Sc5CoAg4 (space group P4/mmm) by r2SCAN -> V/N 19 A^3/atom
Zr5GeSb3 (space group P6_3/mcm), Si substitutional on Sb (Si_{Sb}), 1 in 12 by r2SCAN+D3(BJ)-ATM -> density of electronic states g(E) within roughly 0.4 eV on either side of the Fermi level 0.432 states/eV per atom
Pd, substitutional Cu impurity (Cu_{Pd}), 1 in 27 by r2SCAN -> density of electronic states g(E) within roughly 0.4 eV on either side of the Fermi level 1.659 states/eV per atom
(100) Ca2Pd3Sb2 surface (space group C2/m), 14.9 Å film by HSE06 -> WF 3.6 eV
(010) CoAsS surface (space group Pmn2_1), 4.5 Å film by vdW-DF2 (remark: doubtful: it includes the strain energy of another functional's geometry) -> surface formation energy 1.3 J/m²
Fe3Ga2 (space group R-3m) by r2SCAN -> net magnetization 1.3 μ_B/atom
Lu2TaNbO8 (space group C2) by SevenNet-l3i5 (machine-learned potential) -> incompressibility 153 GPa
Cu3BiS4 (space group I-42m), Co substitutional on Cu (Co_{Cu}) (site 1 of 2), 16.7% Co by r2SCAN -> unit-cell edge length a 5.536 angstrom, c lattice constant 10.38 angstrom, average of the 4 shortest interatomic distances from the doping site 2.118 angstrom, volume change per atom -1.615 %